Computed values

In<sub>2</sub>Se<sub>3</sub> (Cc), Se on the In site, site 4a: 0.03 0.26 0.5
functional: DD-RSH-CAM
remark: further charges may be stable
transition level above valence band (+3/0): 0.54 eV
transition level below conduction band (+3/0): 1.28 eV
transition level above valence band (0/-1): 0.67 eV
transition level below conduction band (0/-1): 1.14 eV

HgCu<sub>2</sub>GeTe<sub>2</sub>Se<sub>2</sub> (C2), substitutional F impurity at the Se site
functional: DFT-HSE06
transition level above valence band (+1/0): 0.42 eV
transition level below conduction band (+1/0): 0.00 eV